BEEF-vdW predicts that OsCl4 (space group Cmmm) (-1% biaxial strain in the (001) plane) has a largest spin moment on one atom of 1.364 μB, an energy relative to the unstrained cell of 0.897 meV/atom and a mean in-plane stress, positive in tension of -0.295 GPa.
SCAN predicts that MgSiAsP (space group C2) (C2 order) has a hole mass (harmonic mean over directions) of 0.332 m_e and an energy relative to the I212121 order of 1.164 meV/atom.